We ran r2SCAN on an O atom (bonded to 2 In and 1 Zn; to 3 In and 1 Zn without the defect; 3.92 Å from the defect) at interstitial H (charge +1; as a hydroxyl; nearest metals Zn at 2.3 Å, Zn at 2.4 Å, In at 2.7 Å, Zn at 2.9 Å and In at 2.9 Å) in a-InZnO (In:Zn = 2:1) (remark: not checked against measurements; a learned potential made the glass; without the cell's charged background, about 0.2 eV higher per unit of positive charge; with the core hole its sign may differ) and found that its O 1s XPS binding energy shift (initial-state approximation) referenced to the mean of all O sites in the defect-free film is 0.31 eV and its O 1s binding energy shift in the initial-state approximation, relative to the same atom without the defect is 0.01 eV.

When an O atom (bonded to 4 In; to 3 In without the defect; 3.16 Å from the defect) at an O vacancy with one H 2.9 Å away (charge -1; as H on metal; the missing O was bonded to 2 Ga and 1 Zn; the metals nearest to the vacant site are In at 2.1 Å, In at 2.1 Å, Zn at 2.2 Å, Zn at 3.3 Å and Ga at 3.4 Å) in amorphous In-Ga-Zn-O (In:Ga:Zn = 2:1:2) is calculated with r2SCAN (remark: not checked against measurements; a learned potential made the glass; it may ionize in a larger cell; metals trap two of the electrons, and in HSE06 such forms are almost never as stable as charge +1; includes a lasting rearrangement of the glass; without the cell's charged background, about 0.2 eV higher per unit of positive charge; with the core hole its sign may differ), the O 1s XPS binding energy shift (initial-state approximation) referenced to the mean of all O sites in the defect-free film is -0.29 eV and the O 1s binding energy shift in the initial-state approximation, relative to the same atom without the defect is -0.09 eV.